First-principles data

SiH2 adsorbed on α-quartz SiO2(0001) with 9.7 geminal silanols per nm², coverage 0.70 per nm², intact by r2SCAN+rVV10 (remark: this method missed its lab check) → adsorption energy (negative if bound) -1.20 eV